Computed values

With HSE06, we obtain for Zr4InN3 [#194] a DOS near E_F (about ±0.4 eV) of 0.221 states/eV per atom.
Calculations on MoNb2AlC3 [Cm] with PBEsol yield a V/N of 11.5 Å^3/atom.
Calculations on TaNb3Ir5 [#44] with MACE-MPA-0 (machine-learned potential) yield a G_H of 108.1 GPa, a Hill-averaged Young's modulus of 286.3 GPa, an ω_max(Γ) of the simulation cell of 203.8 cm^-1, a ΔH_mix relative to Ta4Ir5 (I4/mmm) and Nb4Ir5 (I4/mmm) of -6.904 meV per atom, a VRH Poisson's ratio of 0.324 and a longitudinal wave velocity of the polycrystalline aggregate of 5.027 km s⁻¹.
With r²SCAN+D4, we obtain for Cu_Ag^× in AgCuZn2 [#119] (36-atom cell, from the pure elements) an E_form of -0.18 eV.
Calculations on the (100) surface of Pt5Zn2Al [Pbam] (13.5 Å film) with r²SCAN yield a WF of 4.92 eV.
Calculations on K_Ca in α-calcium difluoride (6.25% K) with PBEsol+D3 yield a calculated maximum gap around the Fermi energy of 7.131 eV and a calculated gap between the highest occupied and lowest unoccupied levels of 0.000 eV. When undoped CaF2 (Fm-3m) is measured, the band gap is 12.0 eV (approximate value).
Calculations on CaZn [#166] with TM yield a DOS near E_F (about ±0.2 eV) of 0.776 states/eV per atom and an average electron speed at the Fermi level of 4.942 10⁵ m/s.
Calculations on the (001) surface of NbIrB3 [#63] (7.9 Å film) with PBEsol yield an E_surf of 2.86 J/m².
With PBEsol, we obtain for Pb_In (12-fold site) in CaPt2In7 [#69] (1 in 21) (remark: doubtful: it relaxed to a cell whose proportions differ from the given one's by over 8%) an energy of substitution of 0.20 eV.
With HSE06+D3(BJ), we obtain for an ultrathin sheet of PdNb2Te6 [#12] (1 layer) (remark: doubtful: it includes the strain energy of another functional's geometry) a formation energy from the elements of -0.28 eV per atom.
With HSEsol, we obtain for the (0001) surface of MnPt3 [P63/mmc] (4.5 Å film) a magnetic moment of 1.35 Bohr magnetons per atom.
Calculations on Vac_Se^× (site 8 of 8) in ZrTiSn2Se8 [#156] (48-atom cell) with r²SCAN+D3(BJ) yield a mean outward relaxation of the nearest neighbours around the defect of 0.059 angstrom and a maximum change in position of a host atom of 0.127 angstrom.
With r²SCAN, we obtain for the (10-10) surface of PdAu3 [P63/mmc] (9.8 Å film) a mean nearest-neighbor separation of 2.781 angstrom, a slab thickness d between the centres of the outermost atoms of 7.613 angstrom and a closest atom–atom distance of 2.775 angstrom.
With PBEsol, we obtain for Vac_Rb^× in RbBeI3 [#12] (30-atom cell, from the pure elements) an E_form of 3.97 eV.
Calculations on the (11-20) surface of AgInSeTe [#160] (6.7 Å film) with r²SCAN yield an EA of 4.63 eV.
Calculations on the (100) surface of Ta5Pt [#12] (19.3 Å film) with r²SCAN yield a WF of 4.14 eV.
With PET-MAD-S 1.6 (machine-learned potential), we obtain for Pt5S4 [#14] a V/N of 16.9 Å^3/atom.
Calculations on the (100) surface of In6P5As [#5] (12.5 Å film) with HSE06 yield an E_surf of 0.67 J/m².
With HSEsol, we obtain for the (001) surface of celestite (strontium sulphate) (6.9 Å film) a calculated smallest valence-to-conduction band gap at the same k-point of 6.874 eV.
With SOGGA, we obtain for As substituting for Ge (site 1 of 3) in La2Ni3PtGe4 [C222] (1 in 12) a DOS near E_F (about ±0.4 eV) of 0.622 states/eV per atom.
With PBEsol, we obtain for Vac_Ca^× in CaZr3N4 [#194] (48-atom cell) a DOS near E_F (about ±0.4 eV) of 0.223 states/eV per atom.
Calculations on Vac_Mg^× in MgRuO4 [#30] (24-atom cell, from the pure elements) with TM (remark: doubtful: it includes the strain energy of another functional's geometry) yield an E_form of 6.49 eV.
With DD-PBE0, we obtain for RbSO2H [#12] a calculated maximum gap around the Fermi energy of 6.702 eV and a calculated gap between the highest occupied and lowest unoccupied levels of 6.702 eV.
Calculations on H_i^× in LaInF6 [#225] (32-atom cell, from the pure elements) with r²SCAN+D3(BJ) yield an E_form of 2.18 eV.
Calculations on P_Si (site 6 of 6) in SnGe3Si6 [#160] (1 in 42) with PBEsol yield a lattice parameter a of 3.979 angstrom, a c of 48.44 angstrom, an average bond length at the dopant site (4 nearest neighbors) of 2.373 angstrom and a relative change in volume per atom of -0.297 %.
With LDA, we obtain for the (010) surface of W3Mo2Ni [#38] (9.7 Å film) a WF of 3.92 eV.
With PBEsol, we obtain for the (10-11) surface of Ba4Zn2In [#166] (14.6 Å film) a DOS near E_F (about ±0.2 eV) of 0.976 states/eV per atom.
Calculations on a neutral Ir vacancy (4-fold site) in SrIr2GaSn [P4/nmm] (30-atom cell, from the pure elements) with r²SCAN yield an E_form of 0.81 eV.
Calculations on N_i^× in YScN2 [#160] (48-atom cell, from the pure elements) with r²SCAN yield an E_form of 2.70 eV.
Calculations on Ti4CrAlN2 [#187] with HSE06 yield a DOS near E_F (about ±0.2 eV) of 0.347 states/eV per atom, a spin polarisation in the vicinity of the Fermi level of 24.48 % and a highest spin magnetic moment among all atomic sites of 3.559 μ_B.
With HSE06, we obtain for a (001)-oriented slab of CdHgTe2 (about 12 Å thick (on the ordered crystal's own axes), with S for the outermost Te) an EA of 4.08 eV.
Calculations on Pt2Cu3 [#12] with HSEsol yield a DOS near E_F (about ±0.4 eV) of 0.339 states/eV per atom.